[r2SCAN+rVV10] Tl2ZnCl4 (Pnma), (112) surface: surface energy = 0.2 J/m²
[r²SCAN] dipotassium tetratungstate (P-3), (11-20)-oriented surface (remark: perhaps lowered by a distortion): surface energy = 0.8 J/m²
[r²SCAN] Cu2CdGe4S10 (I-42d), (105) surface (remark: may be polar): surface energy = 0.5 J/m²
[r²SCAN] P4 Pa1 Th2 (I-42d), (100)-oriented surface: surface energy = 1.2 J/m²
[r²SCAN] Ba1 O4 Tm2 (Cmcm), (131)-oriented surface: surface energy = 1.0 J/m²
[r²SCAN] disilicon dinitride oxide (Imm2), (010)-oriented surface: surface energy = 2.3 J/m²
[r²SCAN] N2 O5 Zr4 (Amm2), (101)-oriented surface: surface energy = 1.0 J/m²
[r²SCAN] Cs2 Hf1 O12 W3 (P4_332), (100)-oriented surface: surface energy = 0.7 J/m²
[r²SCAN] Al7 Bi1 Cu16 Ga8 Te32 (P-4), (101)-oriented surface: surface energy = 0.4 J/m²
[r2SCAN+rVV10] wurtzite AlP (P63mc), (10-13) surface: surface energy = 1.3 J/m²
[r²SCAN] Be1 Cu1 Na1 S4 Sn1 (I-4), (211)-oriented surface (remark: may be polar): surface energy = 0.4 J/m²
[r²SCAN] Lu4 O9 Sr3 (R3), (01-15)-oriented surface: surface energy = 1.3 J/m²
[r²SCAN] Fe16 Hf3 Sc4 Zr1 (Cmm2), (201)-oriented surface: surface energy = 2.5 J/m²
[r²SCAN] Au1 Bi10 La1 O28 Ta4 (P1), (001)-oriented surface (remark: perhaps lowered by a distortion): surface energy = 0.7 J/m²
[r2SCAN+rVV10] SrY2Al2Ge2Te3 (Cm), (13-1) surface (remark: perhaps lowered by a distortion): surface energy = 0.7 J/m²
[r²SCAN] Al1 Li1 N4 W2 (Pnnm), (100)-oriented surface: surface energy = 2.4 J/m²